First-principles data

According to r²SCAN, β-gallium sesquioxide has an effective hole mass m_h* along the direction of largest mass of 6.33 m_e, a valence-band DOS effective mass of 7.56 m_e, an energy separation to the next band at the valence band maximum of 0.52 eV and a smallest energy separation to the next band among states near the valence band maximum of 0.18 eV.